Computed values

We ran r²SCAN on As-for-Si substitution at the abrupt interface of SiO₂ with (111)-oriented Si (at a coverage of 1.95 × 10¹⁴ atoms cm⁻²) (remark: energies inside the oxide are probably several eV too high; an idealized interface; this method failed its lab check) and found that its energy on the substitutional site in the interior of Si relative to the main interface site is 0.12 eV, its E(Si site, 6th atomic layer of Si) − E(main interface site) is 0.16 eV, its E(Si site, 3rd atomic layer of Si) − E(main interface site) is 0.19 eV, its E(Si site, 2nd atomic layer of Si) − E(main interface site) is 0.00 eV, its relative energy when substituting for Si in the first Si atomic layer (main interface site = 0) is 1.65 eV and its energy at the Si site in bulk SiO₂ relative to the main interface site is 6.47 eV. We ran r2SCAN+rVV10 with HSE06 band edges on a tetragonal ZnSnP₂(110)/cubic ScPdSb(110) stack and found that its valence band offset of ZnSnP₂ with respect to ScPdSb is -0.69 eV and its conduction band offset of ZnSnP₂ with respect to ScPdSb is 0.63 eV. We ran r2SCAN+rVV10 with HSE06 band edges on a SnSe(010) [Cmcm]/hexagonal Sc₂O₂S(0001) stack and found that its valence band offset of SnSe with respect to Sc₂O₂S is 1.40 eV and its conduction band offset of SnSe with respect to Sc₂O₂S is -1.35 eV. We ran a dielectric-dependent hybrid + SOC on the PbTi0.25Hf0.75O3/Bi0.5La0.5ScO3 interface grown on PbTi0.25Hf0.75O3(001) and found that its valence band offset of PbTi0.25Hf0.75O3 with respect to Bi0.5La0.5ScO3 is 0.081 eV, its calculated band gap of PbTi0.25Hf0.75O3 is 3.374 eV and its calculated band gap of Bi0.5La0.5ScO3 is 3.849 eV. When a trigonal Ge₂As₂Te₅(0001)/rhombohedral CsICl₂(11-20) stack is calculated with r2SCAN+rVV10 with HSE06 band edges, the valence band offset of Ge₂As₂Te₅ with respect to CsICl₂ is 1.84 eV and the conduction band offset of Ge₂As₂Te₅ with respect to CsICl₂ is -0.92 eV. When AlN/Al0.5625Ga0.4375N on AlN(0001) is calculated with HSE06 + SOC (remark: this method failed a lab check: barrier for holes), the valence band offset of AlN with respect to Al₀.₅₆₂₅Ga₀.₄₃₇₅N is -0.355 eV. We ran r²SCAN on NbZn₃/Ga₂AsP(110) and found that its energy per unit interface area is 1.04 J/m². When C2/m BaBiO3(111) on P-4m2 AlInAs2(112) [zincblende (110)] is calculated with r2SCAN+rVV10 with HSE06 band edges, the valence band offset of BaBiO₃ with respect to AlInAs₂ is -0.53 eV and the conduction band offset of BaBiO₃ with respect to AlInAs₂ is -1.34 eV. We ran r²SCAN on Tl/In₂AsP(001) and found that its energy per unit interface area is 0.62 J/m². We ran HSE06 on F-43m GaN(111)B on F-43m BP(111)A, fit 4 (remark: not checked against measurements) and found that its valence band offset of GaN with respect to BP is -2.08 eV and its conduction band offset of GaN with respect to BP is -1.01 eV. We ran r2SCAN+rVV10 with HSE06 band edges on a cubic CdS(110)/cubic InAs(110) stack and found that its valence band offset of CdS with respect to InAs is -1.31 eV and its conduction band offset of CdS with respect to InAs is 0.51 eV. When TiSi₂/Si(111), with Al segregated at the interface is calculated with r2SCAN with HSE06 band edges (remark: this method failed its lab check), the n-type Schottky barrier is 0.50 eV and the p-type Schottky barrier is 0.62 eV. We ran r2SCAN with hybrid band edges on amorphous Sc0.7Si0.3O1.65 on GaN (remark: a learned potential made the glass) and found that its hole injection barrier is 0.923 eV. When tetragonal CuBS₂(101) covered by orthorhombic ZrO₂(100) is calculated with r2SCAN+rVV10, the W_sep is 0.85 J/m², the shortest interatomic distance across the interface is 1.89 Å and the interfacial dipole energy is -0.18 eV. We ran r2SCAN+rVV10 on cubic YH₂(111) covered by tetragonal MoSi₂(001) and found that its W_sep is 2.41 J/m², its shortest interatomic distance across the interface is 1.69 Å and its V_CPD is 1.71 eV. We ran r2SCAN+rVV10 with HSE06 band edges on a tetragonal SrZnF₄(112)/orthorhombic PbCl₂(001) stack and found that its valence band offset of SrZnF₄ with respect to PbCl₂ is -2.58 eV. When tetragonal CaCrO₄(101) covered by cubic Co₂FeAl(110) is calculated with r2SCAN+rVV10 (remark: this method failed a lab check: work of separation), the W_sep is 2.02 J/m². We ran r2SCAN+rVV10 on single-layer GeSe on a Ta(110) electrode (remark: the sheet didn't stay whole) and found that its rigid work of separation is 4.616 J/m², its monolayer–substrate separation is 2.048 Å, its contact work function is 4.963 eV and its vacuum level (VL) shift due to the added sheet is 0.291 eV. We ran r2SCAN+rVV10 on cubic NdZn(110) covered by cubic CoSi₂(110) and found that its W_sep is 3.52 J/m², its shortest interatomic distance across the interface is 2.55 Å and its V_CPD is 1.66 eV. When TiNi/Ga₂AsSb(001) is calculated with r²SCAN, the energy per unit interface area is 0.39 J/m². When TiNi/3C-SiC(110) is calculated with r²SCAN, the energy per unit interface area is 1.46 J/m². When RhTe₂/AlN(0001) is calculated with r²SCAN, the energy per unit interface area is 2.13 J/m². We ran r2SCAN+rVV10 on cubic MgIn₂S₄(100) covered by hexagonal Ta₂AlC(0001) (remark: this method failed a lab check: work of separation) and found that its W_sep is 2.78 J/m². We ran r²SCAN on Nb solute in Au at 500 K and found that its grain-boundary segregation free energy ΔG_seg is -0.151 eV, its segregation energy at the most favorable site is -0.208 eV and its solute misfit volume is 0.650 Å^3. When R-3m Pt2Te3(0001) on Pnma YCuS2(001) is calculated with r2SCAN+rVV10 with HSE06 band edges (remark: this method failed a lab check: a barrier's change between two metals on one substrate), the n-type Schottky barrier is 1.38 eV and the p-type Schottky barrier is 1.27 eV. We ran r2SCAN with HSE06 band edges on Hf/Ge(110) and found that its n-type Schottky barrier is 0.47 eV and its p-type Schottky barrier is 0.18 eV. When Hf on Ge is measured, the Schottky barrier for electrons is 0.64 eV (300 K, n-type, highest reported value). When IrGe on InGaP2(001) is calculated with r²SCAN, the energy per unit interface area is 0.86 J/m². We ran r2SCAN+rVV10 on monoclinic BiO₂(100) covered by hexagonal GaN(11-20) and found that its W_sep is 1.02 J/m², its shortest interatomic distance across the interface is 2.00 Å and its interfacial dipole energy is 1.64 eV. We ran r2SCAN with hybrid band edges on a film of B₀.₇Y₀.₃O₁.₅ on 4H-SiC (remark: a learned potential made the glass) and found that its hole injection barrier is 3.028 eV. When a Mg(0001)/Ta₂O₅(100) (B-type pentoxide type) stack is calculated with r2SCAN+rVV10 (remark: this method failed its lab check), the W_sep is 0.92 J/m², the metal–substrate work of adhesion Wa (not exceeding 2σ_metal) is 0.92 J/m² and the Young–Dupré contact angle is 67 degrees. When Pmc21 InGaN2(010) [wurtzite (10-10)] on R-3m YOF(0001) is calculated with r2SCAN+rVV10, the W_sep is 0.69 J/m², the shortest interatomic distance across the interface is 2.00 Å and the interfacial dipole energy is 1.00 eV. We ran HSE06 on P-4m2 Ga2AsP(100) [zincblende (110)] on F-43m CuBr(110) (remark: not checked against measurements) and found that its valence band offset of Ga₂AsP with respect to CuBr is 0.28 eV and its conduction band offset of Ga₂AsP with respect to CuBr is -0.13 eV.